Calculated properties

LDA gives (Si, Sn):HfO₂, antipolar orthorhombic Pbca, Si/(all cations) = 6.25%, Sn/(all cations) = 6.25% (cell and ions relaxed to zero stress, single Hf₂₈Si₂Sn₂O₆₄ SQS cell) (remark: not checked against measurements) a shortest axis of the pseudocubic unit cell of 4.929 Å, an intermediate edge length of the pseudocubic cell of 4.999 Å and a longest edge of the pseudocubic cell of 5.141 Å.

r2SCAN+rVV10 predicts that F₂ on the clean rutile TiO₂(110) surface (adsorbed as the whole molecule, 0.87 per square nanometre) (remark: at best metastable, as a reacted form is lower in r2SCAN+rVV10) has a deformation energy of the surface of 0.03 eV, an energy cost of distorting the adsorbate from its free geometry to its adsorbed geometry of 0.04 eV, an interaction term of the adsorption energy, with adsorbate and surface in their deformed geometries of -0.40 eV, a non-local van der Waals contribution to the adsorption energy of -0.13 eV, a change in zero-point vibrational energy on adsorption of 0.02 eV and a largest harmonic wavenumber of the adsorbed species of 744 cm⁻¹.

r2SCAN on r2SCAN+rVV10 geometries predicts that an unsupported 6-cation-layer (010) slab cleaved from ferroelectric o-Hf₀.₅Zr₀.₅O₂ (Pca21) (polar c axis, layer-by-layer Hf/Zr ordering, 3 adsorbed H₂O per face per 27 Å² surface unit cell) (remark: not checked against measurements; some molecules are loosely bound and turn easily; sensitive to the arrangement of H) has an absolute difference in E_vac between the top and bottom surfaces of 0.06 eV.

DD-PBE0 on HSE06 geometries gives substitutional vanadium on the Zr site in monoclinic zirconium oxide (charge -2, spin 3/2, about C1 symmetry, nucleus: O with 2 Zr at 1.99 to 2.08 Å and 1 V at 2.17 Å, 2.17 Å from the atom with the most spin) a ¹⁷O A_iso of 2.76 MHz, an anisotropic part b of the ¹⁷O hyperfine interaction (A∥ = a_iso + 2b) of -0.15 MHz, an oxygen-17 quadrupole coupling constant (QCC) of -0.89 MHz and a local spin population from Voronoi analysis of 0.030 electrons.

rev-vdW-DF2 gives an ordered monolayer of the phosphonic acid C12H27O3P (R-PO(OH)2 → RPO3H* + ½ H2, R = dodecyl) on pristine Re(0001) (4.36 molecules/nm², 2 per cell) (remark: this kind of calculation missed its lab check) a ML thickness (top atom of uncoated substrate to top atom of film, leaving out H) of 14.7 Å.

r2SCAN on HSE06 geometries gives Al on Hf's site next to La on Hf's site in monoclinic HfO2 [P21/c] (charge -1, spin 1/2, about C1 symmetry, nucleus: Hf with 7 O at 2.02 to 2.32 Å, 2.13 Å from the atom with the most spin) (remark: this charge is never the stable one) a local spin population from Voronoi analysis of -0.015 electrons.

r2SCAN+rVV10 predicts that the band of the O-H stretch of hydrogen-bonded OH bonded to Ga (one mode per cell) at the reacting site before the step O-HfCl3* + H2O → O-HfCl2(OH)* + HCl (earlier: HfCl4 binds at O-H and loses Cl as HCl) on OH-terminated amorphous InGaZnO₄ (6.9 OH nm⁻²) (in-plane cell area of 1.2 nm²) (remark: such values missed their lab check in r2SCAN+rVV10; one small patch, and a learned potential made the glass; other bonds also changed, which the equation doesn't show; rough for a hydrogen-bonded group) has a fundamental frequency in the Morse oscillator model of 3448 cm⁻¹.

r2SCAN ΔSCF on HSE06 geometries predicts that an O atom (bonded to 1 B at 1.33 Å and 1 Si at 1.66 Å with an angle of 136°; bonded to the added B; 0.2 Å into the Si0.75Ge0.25 from the Si0.75Ge0.25/SiO2 interface at the channel's lower face) at a Si dangling bond (backed by two Ge and one O) with B in place of the Si (charge 0; 0.9 Å into the Si0.75Ge0.25 from the Si0.75Ge0.25/SiO2 interface at the channel's lower face) in a stack of Si₀.₇₅Ge₀.₂₅(001) channel strained to Si with HfO₂/SiO₂ as gate dielectric (remark: atoms' shifts narrowly missed their lab check; one small model of the interface; the alloy is an ordered stand-in) has an O 1s core-level shift (CLS) referenced to the same atom in the defect-free cell of 0.52 eV.

LAK on r2SCAN geometries predicts that a Zn atom (neighbours O at 1.97, 2.00 and 2.01 Å; nearest metal Ga at 2.65 Å; 1.93 Å from the defect) at an O vacancy with one H 4.2 Å away (charge 0; as H on metal; the missing O was bonded to 2 In and 1 Ga; the metals nearest to the vacant site are Ga at 1.9 Å, Zn at 1.9 Å, Zn at 2.3 Å, In at 3.1 Å and Ga at 3.8 Å) in non-crystalline In–Ga–Zn oxide with [In]:[Ga]:[Zn] = 1:3:2 (remark: a learned potential made the glass; this form is never the stable one in HSE06) has a s-like net spin within the atom's PAW radius of 0.051 electrons, a p-orbital spin population in the atom's PAW sphere of 0.043 electrons and an atomic d spin population ρd within the PAW radius of 0.004 electrons.

RPBE//rev-vdW-DF2 predicts that the reaction Ni(Me-amd)2* → Ni(CH3NC(CH3)NCH2)(Me-amd)* + H* on Ni/Si-terminated NiSi(111) precovered with 1.3 Me-amd per nm² (1.54 nm² cell, Me-amd: N,N'-dimethylacetamidinate) has an Ea from the adsorbed reactant of 0.93 eV, an ETS − E(gas-phase reactant) of -0.16 eV and a change in apparent activation energy relative to the clean surface, both measured from the gas phase of 0.79 eV.

RPBE//rev-vdW-DF2 predicts that the reaction CH3CNH* → CH2CNH* + H* on Pt(111) (remark: not checked against measurements) has a ΔEr (each adsorbed species calculated separately) of 0.84 eV.

HISS predicts that near-interfacial In_i defect in an a-Al₂O₃/a-InGaZn₄O₇ stack (d = 0.7 Å from interface 2 into a-InGaZn₄O₇, bonding: 5 O (q = +3), 5 O (q = +1)) (remark: one site in one model; a metastable level in HSE06; the glass itself may hold the carrier; includes a wider rearrangement of the stack; the defect moves or rebonds away from this site; the same calculation in HSE06 missed its lab check) has a thermodynamic charge-state transition energy (+2/+1) measured from the valence band top of amorphous InGaZn₄O₇ of 3.14 eV.

PBEsol ΔSCF on r2SCAN+rVV10 geometries predicts that an N atom (bonded to 3 H, and to Ga of the surface) of intact adsorbed NH3 on bare In0.5Ga0.5As(110) (coverage 0.69 per nm²) (remark: its lab check passed, but had no case like this; the alloy is an ordered stand-in) has a N 1s core ionization energy (relative to the vacuum level of the surface with no adsorbate, calibrated using one experimental peak) of 405.18 eV.

optB88-vdW//rev-vdW-DF2 predicts that Ru(acac)3 adsorbed on Ru(10-15) precovered with 10.6 B per nm² (1.69 nm² cell, acac: acetylacetonate) (remark: the same calculation in rev-vdW-DF2 missed its lab check on clean surfaces; the surface itself rearranges; the program warned about an electronic state; the search may have missed a lower arrangement of the layer) has an E_ads (negative if bound) of -3.14 eV.

r2SCAN+rVV10 predicts that a supported Ti_6 cluster on a single layer of MoTe₂ (lowest total energy among the structures sampled, no cluster-surface reaction) (remark: this method missed its lab check) has an energy gain per atom on clustering of isolated adatoms (positive if clustering is favorable) of 1.28 eV, a detachment energy of one atom to an isolated adatom of 1.83 eV, an energy per atom relative to the bulk metal of 1.78 eV, a cluster binding energy per atom with respect to atoms in vacuum (> 0 if bound) of 3.10 eV and a splitting energy into 3-atom + 3-atom adsorbed clusters of 2.73 eV.

r2SCAN gives a Ga atom (bonded to 4 O; 3.70 Å from the defect) at an O vacancy holding one H (charge +1; as H on metal; the missing O was bonded to 3 Ga; nearest metals Ga at 1.9 Å, Ga at 2.0 Å, Ga at 2.4 Å, Ga at 2.8 Å and Ga at 3.6 Å) in amorphous Ga₂O₃ (remark: not checked against measurements; a learned potential made the glass; without the cell's charged background, about 0.2 eV higher per unit of positive charge; with the core hole its sign may differ) a Ga 1s binding energy shift without final-state effects, relative to the Ga average in the defect-free film of 0.39 eV and an initial-state Ga 1s core-level shift (CLS) from the same atom's binding energy in the pristine structure of 0.06 eV.

r2SCAN gives O vacancy in the vicinity of the a-Al₂O₃/a-HfO₂ interface (1.9 Å into the a-HfO₂ from interface 1) (remark: one site in one model; a metastable level in HSE06; the same calculation in HSE06 missed its lab check) a thermodynamic charge-state transition energy (+1/0) measured from the valence band top of amorphous HfO₂ of 3.24 eV.

LAK on r2SCAN geometries gives an O atom (bonded to 1 In and 2 Ga at 1.84 to 2.19 Å) in amorphous ternary oxide containing indium and gallium in a mole ratio of 1 to 5 (quenched structure 8, no defects) (remark: such values missed their lab check; a learned potential made the glass) a ¹⁷O quadrupole coupling C_Q (eQV_zz/h) of 5.21 MHz.

r2SCAN+rVV10 predicts that a shorted capacitor of polar (Pca21) Hf0.5Zr0.5O2 (111) between Pt(111) electrodes (6 cation planes thick, ordered alloy, fcc Pt strained to fit the film, abrupt single-domain model, polarization counted from cubic fluorite, polarized from bottom to top, with one O vacancy just above cation plane 5 from the bottom (by its place in the cubic fluorite), on a site that is fourfold in the bulk, one per 45 Å², neutral cell, planes counted from the interface that the polarization points away from) (remark: not checked against measurements; an electrode reconstructed) has a band shift ΔE in cation layer 1 (defective minus pristine, Fermi levels aligned) of -0.25 eV, a band shift ΔE in cation layer 2 (defective minus pristine, Fermi levels aligned) of -0.44 eV, a band shift ΔE in cation layer 3 (defective minus pristine, Fermi levels aligned) of -0.68 eV, a band shift ΔE in cation layer 4 (defective minus pristine, Fermi levels aligned) of -0.94 eV, a band shift ΔE in cation layer 5 (defective minus pristine, Fermi levels aligned) of -0.85 eV and a band shift ΔE in cation layer 6 (defective minus pristine, Fermi levels aligned) of -0.44 eV.

LAK on r2SCAN geometries predicts that a Zn atom (bonded to 4 O at 1.85 to 2.13 Å) in non-crystalline In–Ga–Zn oxide with [In]:[Ga]:[Zn] = 2:3:1 (quenched structure 8, no defects) (remark: such values missed their lab check; a learned potential made the glass) has a nuclear quadrupole coupling constant C_Q of ⁶⁷Zn of -33.7 MHz.

PBEsol gives the band of the Si-O stretch of OH bonded to Si (2 modes per cell) at the reacting site before the step O-H* + (O)2Hf(NEtMe)2* → (O)3Hf(NEtMe)* + HNEtMe (earlier: Hf(NEtMe)4 binds at O-H and loses NEtMe as HNEtMe, then the grafted group loses NEtMe as HNEtMe to another O-H) on OH-terminated amorphous SiO₂ (4.1 OH nm⁻²) (in-plane cell area of 1.5 nm²) (remark: one small patch, and a learned potential made the glass) an avg. bond length (stretching bonds) of 1.605 Å.

HSE06 gives a Zr atom (bonded to 6 O at 1.98 to 2.79 Å; 2.3 Å from the defect's centre; 1.7 Å into the amorphous ZrO2 from the interface) at an O vacancy (charge +2; 1.8 Å into the amorphous ZrO2 from the interface) in a stack of amorphous ZrO₂ on an amorphous Al₂O₃ substrate (remark: one small model of the interface; includes a wider rearrangement of the stack) a Zr IAO charge (ground state) of 1.62 e.

DD-r2SCAN gives substitutional vanadium on the Sn site in tetragonal rutile stannic oxide (total spin moment of 0 μB in the +1 charge state and 1 μB in the 0 charge state) (remark: such values missed their lab check) a classical (Franck-Condon) emission energy for radiative electron capture at charge +1 of 1.36 eV, a vertical optical ionization energy, electron to the conduction band, initial charge state 0 of 3.51 eV, a vertical optical emission energy, defect to valence band, charge 0 before capture of 0.48 eV and a Franck-Condon photoionization energy for hole release from charge +1 of 2.63 eV.

LC-ωPBE-D3(BJ)/SMD//B3LYP-D4 gives the aqueous cleavage of the Si-H bond of SiH2(NH2)-H (a cluster model of hydrogen-rich nitride or polysilazane) by HF (3 added explicit waters, c(etchant) = 1 mol/L, along the associative path) (remark: this method missed its lab check; the change with temperature is unreliable; probably overstates the barrier, as another protonated group would leave first) a log10 of the pseudo-first-order Eyring rate constant per bond in s⁻¹ at 80 °C and 1 mol/L etchant of -2.4.

r2SCAN+rVV10 gives one Zr atom on free-standing monolayer 1T-PtS2 with one S vacancy in the upper face (at its deepest site) (remark: at its deepest site the atom has taken the place of one Pt, which it pushed off; a lower state that displaces an atom of the sheet isn't counted) an out-of-plane position relative to the sheet centre plane of 0.30 Å, a Bader charge on the Zr atom of 2.03 e, a μ_Zr (Hirshfeld) of 0.00 Bohr magnetons, a total spin moment M_tot of 0.0 Bohr magnetons, a nearest-neighbor Zr–Pt distance of 2.43 Å and a nearest-neighbor Zr–S distance of 2.54 Å.

HSE06 gives model 3 of an O vacancy near the interface of SiO₂ on polar 4H-SiC faces (3.8 Å into the amorphous SiO2 from interface 1, the Si face, (0001), of 4H-SiC against SiO2, at a site bonded to 2 Si, Fermi level at the VBM of 4H-SiC, against O2 molecules) (remark: one site in one model; not checked against measurements) an E_f (q = 0) of 5.61 eV.

B3LYP-D4/C-PCM with no outer waters predicts that aqueous [Zr(C7H3NO4)(OH)2(H2O)2] (pentagonal bipyramidal, singlet, ligand bound by 2 carboxyl O and 1 ring N; ligand, in any protonation state: dipicolinate) has a highest harmonic frequency of 3834 cm⁻¹.

optB88-vdW on rev-vdW-DF2 geometries gives an ordered monolayer of the carboxylic acid C7H5F9O2 (R-COOH → RCOO* + ½ H2, R = 1H,1H,2H,2H-perfluorohexyl) on pristine Co(0001) (3.81 molecules/nm², 2 per cell) (remark: not checked against measurements; uncertain by about 0.2 μB) an adsorbate-induced shift in the spin moment of the FM slab of -0.1 μB per molecule.

r2SCAN+rVV10 predicts that the ligand transfer F* + B(NMe2)3 → NMe2* + BF(NMe2)2, which hands NMe2 to a top Li atom (originally bonded to 5 F) on LiF(100) (1.18 nm² cell) (remark: a surface atom is also pulled from its site; the product has a lower form) has a length of the newly formed N-Li bond in the product of 1.90 Å.

HSE06 gives interstitial hydrogen near the interface of an Al₂O₃ layer on As-terminated GaAs(001) (1.0 Å into the GaAs from interface 2, the lower As-terminated (001) face of GaAs against Al2O3, bonded to 1 As at charge +1, bonded to 1 As at charge -1, Fermi level at the VBM of GaAs, against H2 molecules) (remark: one site in one model; not checked against measurements) an E_f (q = +1) of -0.93 eV, an E_f (q = 0) of 0.52 eV and an E_f (q = -1) of 1.07 eV.

optB88-vdW//rev-vdW-DF2 predicts that CF₃C(O)O adsorbed on F-precovered Ir(111) with 7.8 F atoms per nm² (in-plane cell area 1.03 nm²) (remark: the same calculation in rev-vdW-DF2 missed its lab check on clean surfaces) has an energy of formation from H₂O(g), CH₄(g), HF(g) and H₂(g) of 3.34 eV and a ΔE_ads relative to the clean surface (positive = weaker adsorption) of -0.22 eV.

r2SCAN gives an In atom (bonded to 5 O; 3.11 Å from the defect) at an O vacancy holding one H (charge +1; as H on metal; the missing O was bonded to 3 In; nearest metals In at 1.9 Å, In at 2.1 Å, In at 2.3 Å, In at 3.1 Å and Ga at 3.3 Å) in amorphous In-Ga-Zn oxide (In:Ga:Zn = 2:1:1) (remark: not checked against measurements; a learned potential made the glass; without the cell's charged background, about 0.2 eV higher per unit of positive charge; with the core hole its sign may differ) an In 1s binding energy shift without final-state effects, relative to the In average in the defect-free film of 0.37 eV and an initial-state In 1s core-level shift (CLS) from the same atom's binding energy in the pristine structure of 0.34 eV.